Simulation summary

We ran vdW-DF on germanium difluoride (GeF₂) [#62] (uniaxial strain ε = -1.5% along [010]) (remark: doubtful) and found that its directionally averaged hole effective mass (harmonic mean) is 8.236 m_e.